When the reaction Al* + CO(g) → Al(CO)* at a top Al atom (originally bonded to 3 F and 3 O) on fluorinated α-Al2O3 (0001) surface with an F coverage of 10.2 nm⁻² (in a rebuilt form of the surface, 1.37 nm² cell) is calculated with ωB97M-V//r²SCAN+rVV10 (remark: not checked against measurements; the starting site has a lower form; the surface has many rebuilt forms, and lower ones may exist), the ΔE_rxn for the ligand-uptake step is -0.78 eV.
When a C atom (bonded to 3 H and C; C-C 1.53 Å) of intact adsorbed AlEt3 on pristine ruthenium (0001) substrate (coverage 0.99 per nm²) is calculated with r²SCAN on r²SCAN+rVV10 geometries (remark: partly dissociated, with a bond stretched by over 18%), the Bader charge on C in the ground state is 0.03 e, the C Bader charge (core-hole state, incl. hole charge) is -1.08 e and the Bader electron gain ΔN of the adsorbate in response to core ionization (overestimates the transferred charge) is 0.49.